DFT results

GGA-PBE predicts that MgCu2TiO4 [C2/m] ((100) biaxial strain, ε = +3%) has a lattice parameter a of 11.49 Å, a cell length b of 3.153 Å, a cell parameter along the c axis of 5.491 Å, a crystallographic density D_x of 4.462 g/cc, an average nearest-neighbor distance of 1.893 Å and a shortest O nearest-neighbour distance of 1.842 Å. PET-OMat-S (machine-learned potential) predicts that Nb5S4 [I4/m] (remark: without LO-TO splitting) has a highest Γ-point phonon frequency of 361 cm-1. CHGNet 0.3.0 (machine-learned potential) gives VHf3N4 [R-3m] (at 1.5 gigapascals) a cell volume per atom of 10.9 Å³ per atom. GGA-PBE predicts that Hf2NbMo2C5 [I4/mmm] (on the lattice of Ta2NbMo2C5) has an average nearest-neighbor distance of 2.194 Å and a mean distance d_avg of the 6 nearest atoms from the Hf site of 2.236 Å. GGA-PBE gives HfWS8 [P422] a crystallographic density D_x of 5.321 g/cc, an average nearest-neighbor distance of 2.275 Å, a lattice parameter a of 5.547 Å, a cell parameter along the c axis of 6.276 Å and a mean distance d_avg of the 5 nearest atoms from the S site of 2.628 Å. GGA-PBEsol gives dhcp Au (remark: doubtful) an average Fermi velocity of 12.26 10⁵ m/s. MEAM (force field) gives B2 CoAl (+2.25% uniaxial strain parallel to [001]) a cell volume per atom of 11.8 Å³ per atom. r²SCAN+rVV10 predicts that Ga3N2Sb [P3m1] (+0.75% biaxial strain in the (0001) plane) has a (0001) out-of-plane strain of -0.330 %. HSE06@PBE predicts that BaSrHf2O6 [P4/mmm] ((001) biaxial strain, ε_∥ = +2%, ε_⊥ = 0) has a calculated band-gap energy of 5.25 eV. GGA-PBEsol gives HgZnTe2 [R3m] a lattice parameter a of 4.448 Å, a cell parameter along the c axis of 43.74 Å, a crystallographic density D_x of 6.928 g/cc, an average nearest-neighbor distance of 2.696 Å, a shortest Hg nearest-neighbour distance of 2.782 Å and a distance from Hg to its farthest first-shell neighbor of 2.801 Å. revTPSS predicts that CuNi2AgAl4 [P4/mmm] has a density of electronic states g(E) within roughly 0.2 eV on either side of the Fermi level of 0.224 states/eV per atom. GGA-PBE gives BaVSe3 [P63/mmc] (ferromagnetically ordered) a density of electronic states g(E) within roughly 0.2 eV on either side of the Fermi level of 0.802 states/eV per atom, a spin polarization around the Fermi energy of 69.75 % and a largest on-site spin moment of 1.262 Bohr magnetons.